First-principles data

CdSiAsP [P-4], 2 + 2 superlattice by DFT (r2SCAN) → E_form -0.24 eV/atom
Sn2Cr3V3 [R32, #155], (1,1) superlattice by hybrid DFT (HSE06) → calculated band-gap energy 0.00 eV
CuAlPt2W2 [P2_1/m, #11], (2,2) superlattice by MACE-MPA-0 (machine-learned potential) → bulk modulus B 198 GPa
BiHfTe, freestanding sheet, two monolayers in the same orientation, tellurium above hafnium by r²SCAN+D3(BJ) → density of states N(E) averaged over approximately EF ± 0.2 eV 0.431 states/eV per atom, interlayer binding energy Eb of the two sheets 0.380 J/m2
ordered TaMo1.5W1.5 [Pmmm, #47], (1,1) superlattice by DFT (r2SCAN) → density of states N(E) averaged over approximately EF ± 0.4 eV 0.420 states/eV per atom
MgSiAsP [P-4, #81], (2,2) superlattice by SCAN+rVV10 → E_form -0.45 eV/atom
ZrTiAl6 [P4/nmm], 2 + 2 superlattice by DFT-PBEsol → average volume per atom 16.3 A^3/atom
GaTi2O [P6_3/mmc, #194] by r²SCAN+D3(BJ) → E_form -1.64 eV/atom
La2PdPtGa2N2 [P21/m], 2 + 2 superlattice by PET-OMat-S (machine-learned potential) → E_form -1.00 eV/atom
FeCrSiGe [P4/nmm, #129], (1,1) superlattice by PBEsol+DMFT → max. long-lived d moment (PM state) 0.955 μB, largest unscreened (instantaneous) d-shell local moment 2.093 μB, quasiparticle mass renormalisation 1.731
BaZnO2 [R-3m] by HSE06+BSE → binding energy of the lowest Q = 0 exciton 1.648 eV, lowest optically allowed excitonic transition energy 3.463 eV, absorption edge at α = 10 μm⁻¹ 3.331 eV, reflectivity R(λ = 589 nm) 10.63 %, refractive index n (λ = 589 nm) 1.967
Mo2BC2 [Imm2, #44] by DFT (r2SCAN) → mass per unit volume 8.092 g/cm^3, mean nearest-neighbour (NN) spacing 1.879 Å, lattice parameter along the a axis 2.850 Å, unit-cell edge length b 3.252 Å, c lattice constant 10.04 Å, average nearest-neighbor distance around Mo (CN = 8) 2.309 Å
GaInPt2Si2 [P2_1/m, #11], (2,2) superlattice by SevenNet-l3i5 (machine-learned potential) → bulk modulus B 101 GPa
Ge2BiAsSe2 [P2_1/m, #11], (2,2) superlattice by r²SCAN+D3(BJ) → average volume per atom 27.2 A^3/atom
SnNbAs [P4/nmm, #129] by PET-OMat-S (machine-learned potential) → E_form -0.10 eV/atom
CoNiPt2 [Pmmm], 2 + 2 superlattice by PBEsol+SOC → magnetic moment 0.78 Bohr magnetons per atom
A-type Lu2O3 [P-3m1] by AK13 → electron effective mass m* 0.62 m0
VCaSrO3 [P2/c, #13], (2,2) superlattice by DFT-PBEsol (remark: not the ground state) → average volume per atom 12.9 A^3/atom
Ni3Cu3Pt2Co4 [Pmc2_1, #26], (2,2) superlattice by DFT-PBEsol → density of states N(E) averaged over approximately EF ± 0.4 eV 1.099 states/eV per atom, spin polarisation near the Fermi level -61.66 %, maximum atom-resolved spin moment 1.741 μB
ordered Hf0.5Zr0.5Ge [Pmc2_1, #26], (2,2) superlattice by DFT-PBEsol → average volume per atom 18.1 A^3/atom
AlInNSb [P-4m2, #115] by DFT-PBEsol → E_form -0.14 eV/atom
Cu4Rh [I4/m, #87] by MACE-MPA-0 (machine-learned potential) → bulk modulus B 152 GPa
PbTlSeBr [R3m] by r²SCAN+rVV10 → calculated band-gap energy 1.12 eV
GaAlRb2S4 [C2, #5], (1,1) superlattice by DFT-PBEsol (remark: doubtful) → reciprocal of the direction-averaged inverse hole effective mass 2.003 m0
NbTaBi2O8 [P2, #3], (1,1) superlattice by DFT (r2SCAN) → electron effective mass m* 1.52 m0
ZrPd2Zn [P63/mmc] by PET-OMAD-S (machine-learned potential) → elastic stiffness c44 31.32 GPa, highest Γ-point phonon frequency of the simulation cell 219.8 cm^-1, Poisson's ratio from the Hill-averaged bulk and shear moduli 0.367, longitudinal sound velocity vl (polycrystalline) 4.642 km/s, speed of sound (shear waves, polycrystal) 2.130 km/s, θD from elastic constants 280.1 K
Sn2Fe2NbTaLi2 [Pmn2_1, #31], (2,2) superlattice by MACE-MPA-0 (machine-learned potential) → E_form -0.18 eV/atom
AgCuAs2S2 [Pmc2_1, #26], (1,1) superlattice by MS2 (remark: doubtful: it includes the strain energy of another functional's geometry) → E_form -0.06 eV/atom
VErS4 [I4_1/amd, #141] by DFT-PBEsol → E_form -1.16 eV/atom
BaCaCuZn4Ge3 [Pmm2], 1 + 1 superlattice by DFT (LDA) → average volume per atom 18.5 A^3/atom
SnPbBi2O4Cl2 [Amm2] by DFT (r2SCAN) → E_form -1.42 eV/atom
SnFe4Mn2Si [P4/nmm, #129], (2,2) superlattice by DFT (r2SCAN) (remark: doubtful: the average over energy may be far from the value at the Fermi level itself, and can even change the other way) → spin polarisation near the Fermi level -23.67 %